DFT results

SrHfP2 (#160) was studied in PET-MAD-S 1.6 (machine-learned potential), where its V/N equals 23 Å³/atom.